Simulation summary

Calculations on Au3Bi (P63/mmc) with r²SCAN yield a unscreened plasma energy of free electrons of 5.31 eV, a least unscreened plasma energy over polarisations of 5.24 eV, a lowest plasmon of 11.47 eV, a plasmonic quality −ε1/ε2 at 633 nm of 0.50, a sunlight absorbed by an opaque piece of 32 % and a daylight through a 10 nm film of 20 %.